According to DFT-r2SCAN, Fe3CoGa in R-3m has a rigidity modulus of 75 GPa and an E of 195 GPa. At the DFT-r2SCAN level, NbNiAl in Amm2 shows a density ρ of 7.02 g/cm^3, an energy relative to competing phases of 34 meV/atom, an atomization energy per atom of 5.36 eV/atom and a density of states at the Fermi energy of 0.76 per eV per atom.